Calculated properties

Task: estimate the a model fitted to full electron-phonon transport (PBEsol, on bands fitted to HSE06's) result for orthorhombic BeP₂ (No. 33) (carriers: electrons).
Answer: n-type PF_max 51 μW/(cm K²)